Computed values

Compound & Symmetry & Case & Theory & Remark & Result \\
\hline
tetragonal AgInSe2 & - & Si on the In site (Si_In), 1 in every 10 substituted & BEEF-vdW & doubtful & substitution energy 1.26 eV \\
Pt3Si & C2/m & - & HSE06 & - & calculated energy band gap 0.00 eV \\
rhombohedral intermetallic Ru5Rh & No. 155 & (10-10) facet, d_slab = 6.7 Å & vdW-DF-C09 & doubtful: it includes the strain energy of another functional's geometry & surface energy γ 3.99 J/m^2 \\
monoclinic CdZn5S5Se & No. 8 & P on the S site (P_S) (site 1 of 5), 1 in every 15 substituted & HSE06 & - & calculated width of the largest electronic gap close to EF 2.089 eV; calculated HOMO-LUMO energy gap ΔEHL 0.000 eV \\
triclinic Mg4As3P5 & No. 1 & - & HSE06 & - & average electron effective mass 0.47 mₑ \\
monoclinic intermetallic Ag5Al6 & No. 12 & (001) facet, d_slab = 13.3 Å & HISS & doubtful & electronic density of states near the Fermi level (within about 0.2 eV) 0.334 states/eV per atom \\
SiBiTe3 & - & ultrathin sheet & HSE06 & - & calculated width of the largest electronic gap close to EF 2.046 eV; calculated HOMO-LUMO energy gap ΔEHL 2.046 eV \\
hexagonal yttrium germanide (Y5Ge3) & No. 193 & Ga on the Ge site (Ga_Ge), 1 in every 12 substituted & HSE06 & - & substitution energy 0.78 eV \\